DFT results

Crystal	Case	Functional	Remark	BE(Hf 4f7/2) relative to E_vac of the surface prior to adsorption (single-line experimental calibration) [eV]
hydroxylated m-HfO2(-111) with terminal and bridging OH coverages of 2.3 and 2.3 nm⁻²	surface Hf atom (bonded to 6 O, and to N of the adsorbate; 1.8 Å below the adsorbate-free surface's top heavy atom) beside the adsorbed product of the step O-H* + O-Sn(NMe2)3* → (O)2Sn(NMe2)2* + HNMe2 (earlier: Sn(NMe2)4 binds at O-H and loses NMe2 as HNMe2), coverage 0.76 per nm²	HSE06 ΔSCF on r2SCAN+rVV10 geometries	its lab check passed, but had no case like this; its calibration, in a metal, may not carry over; the product may have lower forms; less sure for a transition metal in a compound	21.40